{"formula": "hydroxyl-terminated alpha-Al₂O₃(11̄02) with 4.1 terminal and 4.1 bridging OH groups per square nanometer", "case": "surface Al atom (bonded to 5 O, and to O of the adsorbate; 1.6 Å below the adsorbate-free surface's top heavy atom) beside intact adsorbed acetylacetone (enol), θ = 0.82 nm⁻²", "xc": "HSE06 ΔSCF on r2SCAN+rVV10 geometries", "remark": "at best metastable, as a reacted form is lower", "Al 2p3/2 relative binding energy (substrate line set to zero) [eV]": 0.13}